DFT results

| Compound | Symmetry | Case | Theory | Result |
|---|---|---|---|---|
| MgZnSe₂ | P4̄m2 | Niᵢ center, an ordered alloy | r2SCAN+rVV10 | Bader charge of the Ni atom in charge state +2 0.67 e; Bader charge of the Ni atom in charge state +1 0.32 e; Bader charge of the Ni atom in charge state 0 0.01 e |
| rock-salt lead monosulfide | - | Niᵢ center | r2SCAN+rVV10 | Bader charge of the Ni atom in charge state +2 0.65 e; Bader charge of the Ni atom in charge state +1 0.41 e; Bader charge of the Ni atom in charge state 0 0.11 e |
| YAG (yttrium aluminium garnet) | - | Niᵢ center | r2SCAN meta-GGA | Bader charge of the Ni atom in charge state +4 1.44 e; Bader charge of the Ni atom in charge state +2 1.15 e; Bader charge of the Ni atom in charge state +1 0.61 e; Bader charge of the Ni atom in charge state 0 -0.01 e |